Our DFT code (PBE) predicts that a layer of AlGaAs2 on −1%-strained GaAs, starting with the cation plane (remark: positive if it keeps its carrier in the second material) has a VB offset of 0.272 eV and a ΔECB of 0.297 eV.
VASP (LAK) gives a layer of Al4AsSb3 on +0%-strained AlGa3Sb4, starting with the cation plane (remark: positive if it keeps its carrier in the second material) a VB offset of 0.426 eV and a ΔECB of -0.0682 eV.
Our DFT code (PBE) gives a layer of AlGaPAs on +0%-strained Ga4PAs3, starting with the cation plane (remark: positive if it keeps its carrier in the second material) a VB offset of 0.321 eV and a ΔECB of 0.153 eV.
HSE06 with PBE spin-orbit shift and PBE potential alignment gives a layer of Ga3InP3As on −0.4%-strained GaAs, starting with the cation plane (remark: positive if it keeps its carrier in the second material) a VB offset of 0.275 eV and a ΔECB of 0.0926 eV.
HSE06 with PBE spin-orbit shift and PBE potential alignment gives a layer of InAs on −1%-strained AlGa3Sb4, starting with the cation plane (remark: positive if it keeps its carrier in the second material) a VB offset of 0.497 eV and a ΔECB of -1.01 eV.
VASP (PBE) predicts that Si5Ge3/Ge at −1.2% strain (remark: positive if it keeps its carrier in the second material) has a VB offset of 0.397 eV and a ΔECB of -0.114 eV.
VASP (LAK) gives a layer of AlIn3As2Sb2 on −1%-strained InAs, starting with the cation plane (remark: positive if it keeps its carrier in the second material) a VB offset of -0.383 eV and a ΔECB of 0.362 eV.
VASP (LAK) gives Si3Ge5 on Ge at −0.1% strain (remark: positive if it keeps its carrier in the second material) a VB offset of 0.197 eV and a ΔECB of -0.145 eV.
Our DFT code (r2SCAN) predicts that a layer of Al4AsSb3 on +0.9%-strained GaSb, starting with the cation plane (remark: positive if it keeps its carrier in the second material) has a VB offset of 0.415 eV and a ΔECB of 0.258 eV.
VASP (PBE) predicts that a layer of Ga2AsSb on +2.5%-strained Ga2In2As3Sb, starting with the cation plane (remark: positive if it keeps its carrier in the second material) has a VB offset of -0.151 eV and a ΔECB of 0.166 eV.
Our DFT code (LDA) predicts that AlSb on AlGaSb2 at −1% strain, cation first (remark: positive if it keeps its carrier in the second material) has a VB offset of 0.191 eV and a ΔECB of 0.514 eV.
Our DFT code (r2SCAN) predicts that a layer of Al4AsSb3 on +0%-strained Ga3InSb4, starting with the cation plane (remark: positive if it keeps its carrier in the second material) has a VB offset of 0.352 eV and a ΔECB of 0.439 eV.
VASP (PBE) gives a layer of AlSb on −0.6%-strained AlGa3Sb4, starting with the cation plane (remark: positive if it keeps its carrier in the second material) a VB offset of 0.256 eV and a ΔECB of 0.492 eV.
Our DFT code (LDA) predicts that a layer of Al3GaAsSb3 on +0.3%-strained In2PAs, starting with the cation plane (remark: positive if it keeps its carrier in the second material) has a VB offset of -0.289 eV and a ΔECB of 0.533 eV.
VASP (LAK) predicts that a layer of AlInP2 on −1%-strained SiGe, starting with the cation plane (remark: positive if it keeps its carrier in the second material) has a VB offset of 1.10 eV and a ΔECB of 0.0620 eV.
HSE06 with PBE spin-orbit shift and PBE potential alignment predicts that anion-initiated AlGa3P4 on silicon strained by +1.2% (remark: positive if it keeps its carrier in the second material) has a VB offset of 0.263 eV and a ΔECB of 0.949 eV.